amorphous Si3N4 with 4.3 NH2 and 4.3 NH per nm², reaction N-H* + MoO2Cl2 → N-MoO2Cl* + HCl at a full inhibitor layer of butylamine (bound by BuNH2 → C4H11N*; 1.7 per nm²), less one molecule per cell,, 1.16 nm² cell by rev-vdW-DF2//r²SCAN+rVV10 (remark: not checked against measurements; its edge-sharing tetrahedra may be unusually reactive; one patch of a glass that a learned potential made; the slab has a lower form) -> ΔE, separated reactants → separated products -0.51 eV
amorphous Al2O3 with 7.2 OH/nm², reaction O-H* + MoO2Cl2 → O-MoO2Cl* + HCl at a full inhibitor layer of phenol (bound by phenol + OH* → C6H5O* + H2O; 3.6 per nm²), 1.11 nm² cell by r²SCAN+rVV10 (remark: not checked against measurements; one patch of a glass that a learned potential made; the separated products may be too high; the slab has a lower form) -> ΔE, separated reactants → separated products -0.10 eV
CH3C(CH)NH2* → CH3C(C)NH2* + H* on Rh(111) by optB88-vdW//rev-vdW-DF2 (remark: not checked against measurements) -> ΔE_r (each adsorbed species calculated separately) -0.11 eV
surface reaction Mo(HF)(NH)F3(ads) → Mo(NH)F3(ads) + HF(ads) on Mo/N-terminated β-Mo2N(001) by r²SCAN+rVV10//rev-vdW-DF2 (remark: this method puts whole depositions too far uphill) -> ΔE_r (each adsorbed species calculated separately) -0.07 eV
clean W(110), reaction HfCpCl3 → Hf(C5H5)Cl2* + Cl* (HfCpCl3 = trichloro(cyclopentadienyl)hafnium) at a full inhibitor layer of acetylacetone (enol) (bound by Hacac → C5H7O2* + ½ H2; 2.7 per nm²), 1.48 nm² cell by rev-vdW-DF2//r²SCAN+rVV10 (remark: not checked against measurements) -> reaction energy with the products still adsorbed, referenced to the separated reactants 1.16 eV
reaction Ti(N(CH3)2)2(NH)Cl* → Ti(N(CH3)2)2Cl* + NH* on N/Ti-terminated TiN(100) by RPBE//rev-vdW-DF2 (remark: this method puts whole depositions too far uphill) -> ΔE_r (each adsorbed species calculated separately) 1.74 eV
CH3C(O)NCH* → CH3C(O)NC* + H* on Ru(10-15) by RPBE//rev-vdW-DF2 (remark: not checked against measurements) -> ΔE_r (each adsorbed species calculated separately) -0.31 eV
amorphous HfO2 with 6.7 OH per nm², reaction [C6H6N]* + Hf(MeCp)2Me(OMe) → Me* + [C6H6N]Hf(MeCp)2(OMe) (Hf(MeCp)2Me(OMe) = methoxo(methyl)bis(methylcyclopentadienyl)hafnium) at a full inhibitor layer of aniline (bound by aniline + OH* → C6H6N* + H2O; 4.2 per nm²), 1.19 nm² cell by rev-vdW-DF2//r²SCAN+rVV10 (remark: not checked against measurements; one patch of a glass that a learned potential made) -> reaction energy with the products still adsorbed, referenced to the separated reactants -0.44 eV, ΔE, separated reactants → separated products 0.38 eV
amorphous SiO2 with 4.1 OH/nm², reaction OH* + pyrrole → NC4H4* + H2O, 1.45 nm² cell by ωB97M-V//r²SCAN+rVV10 (remark: not checked against measurements; one patch of a glass that a learned potential made; the slab has a lower form) -> reaction energy with the products still adsorbed, referenced to the separated reactants 0.34 eV, ΔE, separated reactants → separated products 0.52 eV, byproduct desorption energy, E_des 0.18 eV
the reaction Ti(N(CH3)2)Cl* → Ti(N(CH3)2)* + Cl* on Si-terminated C49-TiSi2(021) (axes a < c < b) by rev-vdW-DF2 (remark: this method puts whole depositions too far uphill) -> ΔE_r (each adsorbed species calculated separately) 0.22 eV
IrI3* → IrI2* + I* on Ir(111) by optB88-vdW//rev-vdW-DF2 (remark: this method puts whole depositions too far uphill) -> ΔE_r (each adsorbed species calculated separately) 0.05 eV
reaction SiF* + H* → HF* + Si* on Si-terminated MnP-type RhSi(011) (axes b < a < c) by optB88-vdW//rev-vdW-DF2 (remark: not checked against measurements) -> ΔE_r (each adsorbed species calculated separately) 1.31 eV